DFT results

mBEEF predicts that rubidium cobalt oxide (RbCoO<sub>2</sub>) (P6<sub>3</sub>/mmc, #194) has a reciprocal of the direction-averaged inverse hole effective mass of 3.618 m₀.
r2SCAN+D3(BJ) gives BiSeI (P2<sub>1</sub>/m, #11) (+0.5% biaxial strain in the (100) plane) (remark: doubtful) a reciprocal of the direction-averaged inverse hole effective mass of 2.800 m₀.